Simulation summary

PBEsol predicts that Ti3TaC2N2 (R-3m) (+1.5% biaxial strain in the (10-10) plane) has a strain component in the direction normal to (10$\bar{1}$0) of -0.846 %.
r2SCAN gives As$_4$Ga$_4$In$_3$Sb$_3$ (R3m) (biaxially strained by -2% in the (10$\bar{1}$0) plane) a strain component in the direction normal to (10$\bar{1}$0) of 1.489 %.